r²SCAN+SOC gives tetragonal Ir2FeTi (P4/mmm, No. 123) a magnetic anisotropy energy density of 7.81 MJ/m³ and a MAE of 2.7 meV per magnetic atom.

GW (G0W0@r²SCAN) gives tetragonal Bi2Ni4Zr3Sb2 (I-42m, No. 121) a calculated band gap of 0.70 eV.

HSE06 gives a vacancy of O next to a vacancy of O in θ-Al2O3 (C2/m) (remark: v_O–v_O(+4) is lower with its parts further apart; v_O–v_O(+4) may not be converged; shallow levels aren't counted) a highest stable q of 4 e.

r2SCAN gives monoclinic Au2La8C (C2/m, No. 12) a V_zz(Au) of 22.3 ×10²¹ V/m², a quadrupole asymmetry parameter for gold of 0.36, an unsigned quadrupole coupling constant (QCC) of Au of 294 MHz, a highest Au NQR frequency of 150 MHz, a V_zz(C) of -0.60 ×10²¹ V/m² and a quadrupole asymmetry parameter for carbon of 0.29.

r²SCAN+rVV10 gives monoclinic ordered AgTe0.5SeS0.5 (Cc, No. 9) a root-mean-square displacement of silver atoms along a at 298 K of 0.183 Å, a b-axis RMS displacement of Ag at 298 K of 0.171 Å, a square root of the c-axis mean-square displacement (MSD) of Ag at 298 K of 0.203 Å, a root-mean-square displacement of tellurium atoms along a at 298 K of 0.128 Å, a b-axis RMS displacement of Te at 298 K of 0.117 Å and a square root of the c-axis mean-square displacement (MSD) of Te at 298 K of 0.136 Å.

r²SCAN shifted to the HSE06 gap predicts that tetragonal AgBF4Cl (P4/nmm, No. 129) has a static index of refraction (electronic only) of 3.05 and a RI at 589 nm of 1.21.

HSE06 predicts that a Si–Ca defect pair (Si_Al–Ca_La) in rhombohedral lanthanum aluminate (remark: shallow levels aren't counted) has a highest stable q of 1 e and a minimum stable charge of 0 e.

r²SCAN+SOC gives Fe5Al (Cmmm) a magnetic anisotropy energy density of 0.66 MJ/m³, a MAE of 0.059 meV per magnetic atom, a magnetocrystalline anisotropy field μ₀H_A of 0.80 T, a hardness parameter κ of 0.44 and a theoretical (BH)_max of 798 kJ/m³.

r²SCAN+rVV10 predicts that the 197Au Mössbauer spectrum of hexagonal AuK5P2 (P63/mmc, No. 194) has a quadrupole splitting ΔE_Q of Au of -6.77 mm/s, a V_zz(Au) of -63.8 ×10²¹ V/m² and a quadrupole asymmetry parameter for gold of 0.00.

r²SCAN+rVV10 gives TiN(001) on TiO2(110) (rutile structure) (remark: this method failed a lab check: a work of adhesion's change between two substrates) an interfacial cleavage energy of 1.20 J/m2, a W_adh (upper limit 2 × metal surface energy) of 1.20 J/m2 and a wetting angle θ of 109 °.

r2SCAN predicts that tetragonal GaLa4 (P-421c, No. 114) has an unsigned quadrupole coupling constant (QCC) of Ga of 21.1 MHz and a highest Ga NQR frequency of 10.6 MHz.

r²SCAN+rVV10 with HSE06 band edges gives Nb substituting for Ti (Nb_Ti) in monoclinic Ti3Pb2O8 (C2/m, No. 12) (site 4h at 0 0.26 0.5) an E(+/0) - E_VBM of 2.28 eV and an E_CBM - E(+/0) of 0.53 eV.

r²SCAN+SOC predicts that orthorhombic ordered Ba0.5Sr1.5Si (Pmc21, No. 26) (remark: The undoped crystal's own electrons and holes change the coefficient by 10 μV/K or more up to 10¹⁹ per cm³ at 600 K and up to 10²⁰ at 900 K, and the second set's often at heavier doping and lower temperature too. Those values, of which some even have their sign reversed, hang on the gap, and on giving electrons and holes the same relaxation time. r2SCAN usually makes a gap too narrow. HSE06 gives these bands a gap of 0.56 eV) has an undoped a-axis Seebeck coefficient at 300 K of -19 μV K⁻¹.

r2SCAN gives cubic Ir4InSe8 (F-43m, No. 216) a V_zz(Ir) of -9.27 ×10²¹ V/m², a quadrupole asymmetry parameter for iridium of 0.00, an unsigned quadrupole coupling constant (QCC) of Ir of 183 MHz and a highest Ir NQR frequency of 91.4 MHz.

r²SCAN+SOC gives orthorhombic Fe2CaSiC (Cmcm, No. 63) a Si orbital magnetic moment (spin quantization axis along b) of -0.003 μB, an iron orbital moment m_orb for S ∥ a of 0.029 μB and a silicon orbital moment m_orb for S ∥ a of -0.001 μB.

Measurements on Nb (Im-3m) find a Debye temperature of 275 K (bcc, 298 K). SCAN predicts that body-centered cubic niobium has a θ_D of 152 K.

r2SCAN gives orthorhombic TaNd3O7 (C2221, No. 20) a dimensionless Fröhlich coupling strength for electrons of 3.29, a stabilisation energy of the electron polaron of 236 meV and a m* (hole polaron) of 6.8 m_0.

r2SCAN gives SrAu2Ga2 (I4/mmm) a V_zz(Au) of 3.42 ×10²¹ V/m² and a quadrupole asymmetry parameter for gold of 0.00.

r2SCAN predicts that trigonal IrCrGdO6 (P-31c, No. 163) has an average spin moment per Gd atom including induced moments of 6.96 μB, an average spin moment per Cr atom including induced moments of 2.36 μB and an average spin moment per Ir atom including induced moments of 2.31 μB.

r2SCAN predicts that cubic Ni3TaS4 (P-43m, No. 215) has a V_zz(Ni) of 3.02 ×10²¹ V/m², an unsigned quadrupole coupling constant (QCC) of Ni of 11.8 MHz and a highest Ni NQR frequency of 5.91 MHz.

r2SCAN predicts that cubic In5La3O12 (Ia-3d, No. 230) (at 300 K) has a 50% thermal conductivity accumulation frequency at 100 nm grain size of 50 cm-1 and a 90% thermal conductivity accumulation frequency at 100 nm grain size of 151 cm-1.

r²SCAN+rVV10 predicts that a cubic CaF2(111)/SiO2(110) (I-42d) stack has a work of separation (WoS) of 0.66 J/m2 and a dipole-induced potential shift at the interface of -0.85 eV.

r²SCAN+SOC predicts that orthorhombic Pd2FeTe2 (Ibam, No. 72) has a magnetic anisotropy energy density of 0.27 MJ/m³, a MAE of 0.19 meV per magnetic atom and a magnetocrystalline anisotropy field μ₀H_A of 2.2 T.

GW (G0W0@r²SCAN) gives tetragonal InCd2AgSe4 (I-42m, No. 121) a calculated lowest direct bandgap of 1.42 eV, a calculated electronic band gap E_g with SOC included of 1.36 eV and a calculated min. direct gap (incl. SOC) of 1.36 eV.

r²SCAN+SOC gives ZrCo4Zn8 (I4/mmm) a Zr orbital magnetic moment (spin quantization axis along c) of 0.004 μB and a zirconium orbital moment m_orb for S ∥ a of -0.009 μB.

r²SCAN+rVV10 and r²SCAN gives tetragonal AlZn2CuTe4 (I-42m, No. 121) a m* (hole polaron) of 0.54 m_0.

r²SCAN+U gives monoclinic MnHgNa2Cl6 (P21/c, No. 14) an unsigned quadrupole coupling constant (QCC) of Hg of 58.2 MHz and a highest Hg NQR frequency of 32.7 MHz.

r²SCAN+U predicts that delafossite silver chromite has a valence-band hole effective mass of 4.2 m_0 and a VB effective density of states at 300 K of 1.4e+21 cm⁻³.

r²SCAN+U shifted to the HSE06 gap gives Co3O2F4 (P21/c) an electronic contribution to the dielectric constant of 4.37, a RI at 589 nm of 2.36 and a double refraction for 589 nm light of 0.522.

r²SCAN+SOC predicts that tetragonal GaNi14Ta (P4/mmm, No. 123) has a magnetic anisotropy energy density of 0.47 MJ/m³, a MAE of 0.13 meV per magnetic atom, a magnetocrystalline anisotropy field μ₀H_A of 2.7 T, a hardness parameter κ of 1.77 and a theoretical (BH)_max of 38 kJ/m³.

r²SCAN+rVV10 predicts that Pd(111) on SiO2(111) (α-cristobalite structure) (remark: this method failed a lab check: a work of adhesion's change between two substrates) has an interfacial cleavage energy of 0.34 J/m2 and a W_adh (upper limit 2 × metal surface energy) of 0.34 J/m2.

GW (G0W0@HSE06) gives monoclinic Ag4TeO5 (C2/c, No. 15) a calculated lowest direct bandgap of 1.67 eV.